Calculated properties

Calculations on zinc telluride (P4_2/mnm) with DFT-r2SCAN yield an optical transition energy (median) of 4.732 eV.
With DFT-PBEsol, we obtain for Ga2Al3P5 (Cm) an optical transition energy (median) of 4.535 eV.
Calculations on cubic double perovskite strontium aluminum tantalate with TASK yield an optical transition energy (median) of 11.20 eV.
Calculations on Be6CdHgS8 (F-43m) with DFT-r2SCAN yield an optical transition energy (median) of 7.251 eV.
With DFT-r2SCAN, we obtain for ZnGa2S2TeSe (P1) an optical transition energy (median) of 5.540 eV.
With DFT-r2SCAN, we obtain for caesium lead iodide (Cmcm) ((001) plane strained biaxially by +1.6%) an optical transition energy (median) of 5.066 eV, a total energy per atom referenced to zero strain of 1.430 meV/atom and an average in-plane stress (tensile positive) of 0.314 GPa.
Calculations on HfOI2 (R3m) (under 1 GPa) with rev-vdW-DF2 yield an optical transition energy (median) of 4.526 eV.
With TPSS, we obtain for Mg2Nb2O7 (C2/m) an optical transition energy (median) of 7.898 eV.
Calculations on Pb3HgSSe3 (Pm) with DFT-PBEsol yield an optical transition energy (median) of 2.954 eV.
With TASK, we obtain for Mg4ZnHgAs4 (P3m1) (-4.5% [0001] uniaxial strain) an optical transition energy (median) of 4.591 eV.
With DFT-r2SCAN, we obtain for Pb2HfSnO6 (P4/mmm) an optical transition energy (median) of 6.700 eV.
Calculations on tetragonal scheelite BiVO4 (I41/a) with DFT-PBEsol yield an optical transition energy (median) of 5.378 eV.
With DFT-r2SCAN, we obtain for Ga2Al2NAs3 (P-4m2) (+2.25% biaxial strain in the (001) plane, other dimensions held) an optical transition energy (median) of 4.674 eV, a total energy per atom referenced to zero strain of 12.02 meV/atom and an average in-plane stress (tensile positive) of 4.215 GPa.
Calculations on CuAlS2 (Fdd2) with HSEsol yield an optical transition energy (median) of 7.788 eV.
Calculations on 4H-zinc(II) sulfide (P6_3mc) ((11-20) plane strained biaxially by -0.5%) with DFT-PBEsol yield an optical transition energy (median) of 6.179 eV, a total energy per atom referenced to zero strain of 0.507 meV/atom and an average in-plane stress (tensile positive) of -0.692 GPa.
Calculations on dicalcium magnesium disilicate (P-42_1m) with DFT-PBEsol yield an optical transition energy (median) of 10.62 eV.
With DFT-PBEsol, we obtain for Na2AgAsSeS3 (Cm) an optical transition energy (median) of 4.135 eV.
With DFT-PBEsol, we obtain for RbMgBiCl6 (P312) (under 3 GPa) an optical transition energy (median) of 7.996 eV.
With DFT-PBEsol, we obtain for CaWSe4 (I4_1/a) an optical transition energy (median) of 2.800 eV, a hole effective mass (harmonic mean over directions) of 0.866 m_0, a Voigt–Reuss–Hill shear modulus of 7.93 GPa, a modulus of elasticity (Hill average) of 22.34 GPa and an elastic stiffness constant C11 of 69.50 GPa.
With DFT-r2SCAN, we obtain for germanium oxide (Pbca) an optical transition energy (median) of 11.27 eV.
With DFT (LDA), we obtain for chalcopyrite CdGeP2 (I-42d) an optical transition energy (median) of 3.410 eV.
With DFT-PBEsol, we obtain for BeZn3TeS3 (Ima2) an optical transition energy (median) of 5.628 eV and an energy relative to the ordered R3m structure of 7.658 meV/atom.
Calculations on wurtz-stannite CZGSe (cell parameters taken from Cu2ZnSiSe4) with BEEF-vdW yield an optical transition energy (median) of 3.751 eV.
Calculations on Cs3SF (Pm-3m) with G0W0+BSE yield an optical transition energy (median) of 6.717 eV.
With DFT-PBEsol, we obtain for AgCNO (Pnnm) an optical transition energy (median) of 7.350 eV.
With DFT-PBEsol, we obtain for Ba3Sn2GeF18 (R32) an optical transition energy (median) of 13.27 eV.
Calculations on LaYbH2O4 (Pm) (-2.4% biaxial strain in the (100) plane, other dimensions held) with DFT-r2SCAN (remark: 4f levels left out) yield an optical transition energy (median) of 10.57 eV, a total energy per atom referenced to zero strain of 11.94 meV/atom and an average in-plane stress (tensile positive) of -6.673 GPa.
With DFT-PBEsol, we obtain for lithium barium orthosilicate (I-42m) ((100) plane strained biaxially by -1%) an optical transition energy (median) of 10.44 eV, a total energy per atom referenced to zero strain of 1.261 meV/atom and an average in-plane stress (tensile positive) of -1.455 GPa.
With GW (G0W0@HSE06), we obtain for LaSO (Cmce) an optical transition energy (median) of 9.112 eV.
With rev-vdW-DF2, we obtain for As4Se2S3 (C2/c) an optical transition energy (median) of 3.082 eV.
With EV93, we obtain for BaCaAl4O8 (Pm) ((100) plane strained biaxially by -0.75%) an optical transition energy (median) of 11.81 eV.
With HSE06+BSE, we obtain for SnGeIn2O5 (P3m1) an optical transition energy (median) of 3.858 eV.